DFT results

| Formula | Space group | Method | Remark | Result | experiment |
|---|---|---|---|---|---|
| orthorhombic Sr3Ca3Pd4 | #38 | r2SCAN | metallic, and in good metals electrons carry most of the heat | bulk over shear modulus 2.04; longitudinal sound speed 3.65 km/s; transverse sound speed 1.99 km/s; mean sound speed 2.22 km/s; Debye temperature 219 K; minimum lattice thermal conductivity 0.47 W/(m K) | - |
| orthorhombic K2LiTiP2 | #72 | r2SCAN shifted to the HSE06 gap | - | refractive index at long wavelengths 2.44; electronic permittivity 5.96; refractive index at 589 nm 2.77; birefringence at long wavelengths 0.415; birefringence at 589 nm 0.659; onset of direct absorption at 1 per μm 1.66 eV | - |
| tetragonal Sc5Bi4Te | #87 | r2SCAN+rVV10 | - | resistivity times mean free path along worst axis 31.7 ×10⁻¹⁶ Ω m² | - |
| orthorhombic Mn3Fe | #25 | r2SCAN | - | states at the Fermi level 0.61 per eV per atom | - |
| rhombohedral SrRhF6 | #148 | r2SCAN | - | hole mass (in the ab plane) 11 m_e; hole mass (along c) 15 m_e | - |
| rhombohedral Ti3VS6 | #148 | r2SCAN | - | field gradient Vzz (V) -0.26 ×10²¹ V/m²; field gradient's asymmetry (V) 0.42; quadrupole coupling size (V) 0.324 MHz; highest NQR line (V) 0.068 MHz; field gradient Vzz (S) -1.67 ×10²¹ V/m²; field gradient's asymmetry (S) 0.77 | - |
| cubic UPuFeRu | #216 | r2SCAN | - | reflectance (450 nm) 64 %; reflectance (550 nm) 68 %; reflectance (633 nm) 67 %; reflectance (650 nm) 67 % | - |
| triclinic CsMnCr2O8 | #2 | r2SCAN+U | - | formation energy -1.88 eV per atom | - |
| tetragonal CaCuMg30O32 | #123 | r2SCAN+U | - | mean Bader charge (Ca) 1.48 e; mean Bader charge (Cu) 1.18 e; mean Bader charge (Mg) 1.74 e; mean Bader charge (O) -1.72 e | - |
| tetragonal Co5Si | #123 | r2SCAN | - | mean Bader charge (Co) -0.12 e; mean Bader charge (Si) 0.59 e | - |
| monoclinic K2B2Se7 | #15 | r2SCAN+rVV10 | - | electrons per atom (filled shells, K 3p) 6.0; band centre from the valence band top (filled shells, K 3p) -13.37 eV; electrons per atom (filled shells, B 2p) 2.4; electrons per atom (filled shells, Se 4p) 4.3; band centre from the valence band top (filled shells, Se 4p) -2.59 eV | - |
| monoclinic RbLiF2 | #15 | r2SCAN | - | elastic constant (C44) 13.4 GPa; elastic constant (C55) 18.7 GPa; elastic constant (C66) 9.8 GPa; elastic constant (C15) -5.5 GPa; elastic constant (C25) 2.5 GPa; elastic constant (C35) -2.7 GPa | - |
| monoclinic RbCuIrCl6 | #5 | r2SCAN+rVV10 | - | hole mass (along b) 4.7 m_e; hole mass (normal to the bc plane) 9.5 m_e; hole mass (along c) 12 m_e | - |
| monoclinic Li2BaGeSe2S2 | #5 | r2SCAN | - | mean Bader charge (Li) 0.89 e; mean Bader charge (Ba) 1.49 e; mean Bader charge (Ge) 1.27 e; mean Bader charge (Se) -1.08 e; mean Bader charge (S) -1.19 e | - |
| trigonal BiScS2 | #156 | r2SCAN+rVV10 | - | mean Bader basin volume (Bi) 31.6 Å³; mean Bader basin volume (Sc) 9.8 Å³; mean Bader basin volume (S) 26.7 Å³ | - |
| RbAl3P6O20 | C2221 | r2SCAN | - | nearest neighbours (P–O) 1.49 Å; nearest neighbours (Al–O) 1.73 Å; nearest neighbours (Rb–O) 2.96 Å | - |
| monoclinic LaCuGa11 | #12 | r2SCAN | - | colour CIELAB (L*) 91; colour CIELAB (a*) 1; colour CIELAB (b*) 1; colour CIELAB (C*) 1 | - |
| cubic ScMgNi4 | #216 | r2SCAN | metallic, and in good metals electrons carry most of the heat | electronic thermal conductivity by Wiedemann Franz at 300 K 60 W/(m K); bulk over shear modulus 2.04; longitudinal sound speed 6.19 km/s; transverse sound speed 3.37 km/s; mean sound speed 3.76 km/s; Debye temperature 476 K; minimum lattice thermal conductivity 1.3 W/(m K) | - |
| tetragonal TaNbFe2 | #123 | r2SCAN | - | volume 14.5 Å³ per atom | - |
| tetragonal KSrOsO4 | #107 | r2SCAN | - | nearest neighbours (Os–O) 1.93 Å; nearest neighbours (Sr–O) 2.51 Å; nearest neighbours (K–O) 2.56 Å | - |
| rhombohedral LaBiO3 | #161 | r2SCAN shifted to the HSE06 gap | - | refractive index at long wavelengths 2.22; electronic permittivity 4.93; refractive index at 589 nm 2.30; birefringence at long wavelengths 0.025; birefringence at 589 nm 0.030; Abbe number 21 | - |
| orthorhombic Ca2Au3In | #69 | r2SCAN | - | states at the Fermi level per eV per atom of its element (Ca 3d) 0.36; states at the Fermi level per eV per atom of its element (Au 5d) 0.066; states at the Fermi level per eV per atom of its element (In 5s) 0.055; states at the Fermi level per eV per atom of its element (In 5p) 0.99 | - |
| monoclinic dipotassium disilicate | #9 | r2SCAN | - | shear modulus 30.5 GPa; Young's modulus 73.4 GPa; Poisson ratio 0.20; density 2.58 g/cm³; hydrostatic bulk modulus 38.2 GPa; universal anisotropy index 0.59 | K2Si2O5 (amorphous): shear modulus = 18 GPa, Young's modulus = 48.9 GPa; K2Si2O5 (orthorhombic): density = 2.46 g/cm³ |
| orthorhombic Ti2ICl5 | #38 | HSE06 | - | sizes of the largest moments within atomic spheres (Ti) 0.73 μB | - |